Simulation summary

crystal; space group; case; theory; remark; result
L12 Cu3Au; #221; (111)-oriented surface, 10.7 Å thick film; GGA-PBE; doubtful: it includes the strain energy of another functional's geometry; surface energy 1.3 J/m2
SnPbS2; #12; (100)-oriented surface, 8.2 Å thick film; HSE06; -; electron affinity 3.4 eV
WHfO4; #7; -; GGA-PBEsol; -; volume 11 Å³/atom
Hf3ZrS8; P-3m1; Ta substituting for Hf (site 1 of 2), 1 in 9; HSE06; doubtful; "calculated widest gap near the Fermi level 1.081 eV; net spin moment of the cell 0.500 μB; largest spin moment on one atom 0.182 μB"